Calculated properties

Calculations on Co3Ge2S2 (R-3m) (-2.4% uniaxial strain along [0001]) with DFT (PBEsol) yield a net magnetic moment μ of 0.09 μB per atom.

With MACE-MPA-0 (machine-learned potential), we obtain for SrGe2Si2 (P-3m1) an E_form of -0.12 eV/atom.

Calculations on rutile MnF2 (P42/mnm) with PBE0 yield a calculated smallest direct gap of 5.673 eV and a largest local spin magnetic moment μ_spin of 4.632 Bohr magnetons. Measurements on it find a band gap of 9.0 eV (rutile) and an ordered moment of 4.98 μB (rutile, for Mn, extrapolated to 0 K).

Calculations on tetragonal Pb3ZrTi2O9 (P4/mmm, #123) with DFT (r2SCAN) yield a conduction-band effective mass of 0.78 m_e.

With DFT (PBE), we obtain for rhombohedral Rh3Ge2Se2 (R-3m, #166) (in the Rh3Pb2Se2 lattice) a calculated bandgap of 0.00 eV.

Calculations on trigonal HfSi5C6 (P3m1, #156) with GFN1-xTB (tight binding) yield a lowest zone-center optical phonon frequency (negative if imaginary) of 47.46 cm⁻¹.

With DFT (r2SCAN), we obtain for CuCd2GaS4 (I-42m) (-3.6% biaxial strain in the (100) plane) a lowest zone-center optical phonon frequency (negative if imaginary) of 57.75 cm⁻¹.

With PET-OMat-S (machine-learned potential), we obtain for ZrGeSi4N8 (I-4) an isotropic shear modulus μ (Hill approximation) of 78.04 GPa, an E_VRH of 207.8 GPa, an elastic modulus C11 of 274.7 GPa, an elastic modulus C12 of 215.9 GPa, an elastic modulus C13 of 164.6 GPa and an elastic modulus C33 of 234.0 GPa.

Calculations on YIn2AlN4 (I4/mmm) (at 2 GPa) with DFT (PBE) yield a calculated bandgap of 0.20 eV.

With DFT (PBE), we obtain for rhombohedral InAlO3 (R3, #146) (remark: doubtful) an orientationally averaged effective hole mass (harmonic average) of 2.718 m_e.

Calculations on D019 Ti3In with DFT (PBEsol) yield a calculated bandgap of 0.00 eV.

Calculations on tetragonal ordered Ga0.6Al0.4P (I-4m2, #119) with DFT (PBE) yield a calculated smallest direct gap of 1.565 eV.